First-principles data

## PbAl2O4 in Ama2
an optimally tuned hybrid with spin-orbit coupling results
calculated VBM–CBM gap: 6.11 eV